Calculated properties

[r2SCAN+rVV10] CsRbGeOSe2 (space group P-1): volume per atom = 32 Å³ per atom
[r²SCAN] Ba4AlGe3 (space group Pmm2): volume per atom = 34 Å³ per atom
[r²SCAN] Zr₂N₂Te (space group P6₃/mmc): volume per atom = 17 Å³ per atom
[r²SCAN] Ba₃Pd₄P₄ (space group Pmmm): volume per atom = 22 Å³ per atom